compound  symmetry  case  functional  remark  result
SrGe<sub>5</sub>Te<sub>6</sub>  No. 12  -  DFT (PBEsol)  doubtful  directionally averaged hole effective mass (harmonic mean) 0.108 m_e
Hf<sub>4</sub>RhCu intermetallic  No. 123  on the lattice of Hf4RhAu  DFT (r2SCAN)  -  ρ<sub>0λ</sub> along c 32.95 10⁻¹⁶ Ω m²
tin tantalum niobium oxide (Sn<sub>2</sub>TaNbO<sub>7</sub>)  No. 8  +3% uniaxial strain along [001]  DFT (PBEsol)  -  static relative permittivity 33.0
zirconium titanium vanadium arsenide (Zr<sub>4</sub>TiV<sub>3</sub>As<sub>4</sub>)  No. 12  -  DFT (PBEsol)  -  D(E) averaged from about 0.4 eV below to about 0.4 eV above E<sub>F</sub> 0.562 states/eV per atom; Voigt–Reuss–Hill shear modulus 81.45 GPa; Young's modulus (Voigt–Reuss–Hill average) 209.7 GPa; max. Γ phonon freq. (computed cell) 337.9 cm^-1; E<sub>mix</sub> (ref. ZrTiAs and ZrVAs, both I4/mmm) -6.316 meV atom⁻¹; Poisson's ratio (Hill) 0.287